Calculations on a substitutional Sb impurity at the Se site (site 2 of 3) in ordered HfSe1.5Te0.5 [P3m1] (on 1 of 12 sublattice sites) with PBE+D3(BJ) yield an energy of substitution of 2.37 eV.